With HSE06 hybrid DFT, we obtain for orthorhombic Ba2GeSiN4 (#36) a calculated lowest direct bandgap of 2.44 eV.
Calculations on tetragonal AgCu2TaSe4 (#111) with HSE06 hybrid DFT yield a calculated lowest direct bandgap of 2.44 eV.
With HSE06 hybrid DFT, we obtain for orthorhombic Li4TiO4 (lithium orthotitanate) (#63) a calculated lowest direct bandgap of 6.54 eV.
Calculations on perovskite gadolinium orthogallate with HSE06 hybrid DFT yield a calculated lowest direct bandgap of 5.73 eV and a calculated band gap in the presence of spin-orbit coupling of 5.71 eV.
Calculations on monoclinic SrGeSi5N8 (#8) with HSE06 hybrid DFT yield a calculated lowest direct bandgap of 4.91 eV, a calculated band gap in the presence of spin-orbit coupling of 4.63 eV, a mass per unit volume of 3.80 g cm⁻³ and a decomposition energy ΔEd (compound minus competing phases) of 32 meV/atom.
Calculations on CdTe (cadmium telluride) with HSE06 hybrid DFT yield a calculated lowest direct bandgap of 1.52 eV and a calculated band gap in the presence of spin-orbit coupling of 1.22 eV. As measured, it has a band gap of 1.45 eV (bulk) and a band gap of 1.56 eV (bulk).
Calculations on orthorhombic CuMgSbO4 (#74) with HSE06 hybrid DFT yield a calculated lowest direct bandgap of 0.69 eV.
With r2SCAN meta-GGA, we obtain for tetragonal AgCuAl2S4 (#82) a calculated lowest direct bandgap of 2.18 eV.